LAK predicts that ZrHf₂C₂N (#164) has a density of states within about 0.2 eV of the Fermi level of 0.146 states/eV per atom. GGA-PBEsol predicts that Ti2HfCN2 (Imm2) (+1% uniaxial strain along [100], other dimensions held) has a density of states within about 0.2 eV of the Fermi level of 0.365 states/eV per atom, an energy relative to the unstrained cell of 1.585 meV/atom and a uniaxial stress, positive in tension of 5.105 GPa. GGA-PBEsol predicts that Mo₅W₃ (#35) (+2.4% uniaxial deformation along [100]) has a density of states within about 0.2 eV of the Fermi level of 0.608 states/eV per atom, an energy relative to the unstrained cell of 9.941 meV/atom and a uniaxial stress, positive in tension of 8.879 GPa. GGA-PBE predicts that rutile niobium dioxide (P = 2 GPa) has a density of states within about 0.2 eV of the Fermi level of 0.531 states/eV per atom. GFN1-xTB (tight binding) predicts that NbWS4 (P-6m2) (-1% uniaxial strain along [11-20]) has a density of states within about 0.2 eV of the Fermi level of 0.730 states/eV per atom, an energy relative to the unstrained cell of 0.670 meV/atom and a uniaxial stress, positive in tension of -1.475 GPa. DFT-LDA gives GaFeMnAs (#4) a density of states within about 0.2 eV of the Fermi level of 0.649 states/eV per atom, a spin polarisation near the Fermi level of -61.45 % and a largest spin moment on one atom of 2.052 μB. r²SCAN predicts that Mo₃ZrC₂N₂ (#164) ((11-20) in-plane biaxial strain of +3%) has a density of states within about 0.2 eV of the Fermi level of 0.385 states/eV per atom, an energy relative to the unstrained cell of 35.79 meV/atom and a mean in-plane stress, positive in tension of 17.04 GPa. rSCAN gives KBi2 (Fd-3m) (remark: doubtful) a density of states within about 0.2 eV of the Fermi level of 0.607 states/eV per atom. GGA-PBEsol gives NiPtGeSi (#6) (+3% biaxial (100) strain at constant perpendicular cell length) a density of states within about 0.2 eV of the Fermi level of 0.309 states/eV per atom, an energy relative to the unstrained cell of 25.81 meV/atom and a mean in-plane stress, positive in tension of 9.128 GPa. r²SCAN predicts that platinum digermanide (#58) ((001) in-plane biaxial strain of -2%) has a density of states within about 0.2 eV of the Fermi level of 0.405 states/eV per atom, an energy relative to the unstrained cell of 8.570 meV/atom and a mean in-plane stress, positive in tension of -3.549 GPa. optB86b-vdW predicts that a sheet of WMo2ReTe8 has a density of states within about 0.2 eV of the Fermi level of 0.322 states/eV per atom, a spin polarisation near the Fermi level of 7.42 % and a largest spin moment on one atom of 0.301 μB. WC gives Ti₃C₂ MXene (#194) (remark: doubtful) a density of states within about 0.2 eV of the Fermi level of 0.289 states/eV per atom. PBE+D3(BJ) predicts that CuSr₂O₂Br₂ (#139) ((100) in-plane biaxial strain of -2.4%) has a density of states within about 0.2 eV of the Fermi level of 0.132 states/eV per atom, an energy relative to the unstrained cell of 6.586 meV/atom and a mean in-plane stress, positive in tension of -2.184 GPa. AM05 predicts that Mo₂WZrN₄ (#10) has a density of states within about 0.2 eV of the Fermi level of 0.433 states/eV per atom. GGA-PBEsol gives FeNiB (Fmmm) (-0.5% biaxial strain in the (100) plane) a density of states within about 0.2 eV of the Fermi level of 0.801 states/eV per atom, a spin polarisation near the Fermi level of -12.36 %, a largest spin moment on one atom of 1.653 μB, an energy relative to the unstrained cell of 0.740 meV/atom and a mean in-plane stress, positive in tension of -2.309 GPa. GGA-PBE gives InCuRbN₂ (#115) a density of states within about 0.2 eV of the Fermi level of 0.897 states/eV per atom.